DFT results

When Ba$_{3}$Sn$_{2}$ (space group #96) (-0.5% uniaxial strain along [001]) is calculated with mBJ (remark: doubtful: the k-points may have missed a band edge, or a crossing of bands), the electron effective mass is 1.04 electron masses. We ran PBE+D3(BJ) on Li2PNbS6 (space group R3) and found that its electron effective mass is 1.36 electron masses. We ran PBE+D3(BJ) on SrZrO$_{2}$Br$_{2}$ (space group #99) and found that its electron effective mass is 0.94 electron masses. When SnSi$_{5}$C$_{6}$ (space group #156) is calculated with GLLB-SC, the electron effective mass is 0.50 electron masses. When ordered Cd$_{0.5}$Zn$_{0.5}$Br$_{2}$ (space group #10) is calculated with PBE, the electron effective mass is 0.26 electron masses. We ran PBE on Al3As5GaIn (space group R3m) (+1.5% equibiaxial strain in (0001), other strain components zero) (remark: doubtful: the gap is so narrow that the bands may be inverted) and found that its electron effective mass is 0.03 electron masses. When HfSn$_{2}$GeO$_{8}$ (space group #35) is calculated with PBEsol, the electron effective mass is 0.28 electron masses. We ran vdW-DF-cx on BaSrTi2O6 (space group Pmm2) (+1.5% uniaxial strain along [100]) and found that its electron effective mass is 0.57 electron masses.